First-principles data

* Sn on Ga's site near the interface of amorphous Al2O3 on β-Ga2O3(-201), 7.0 Å into the β-Ga2O3 from interface 1: HSE06 hybrid DFT (remark: one site in one model; shallow levels aren't counted) stable charge across the gap of β-Ga2O3 1 e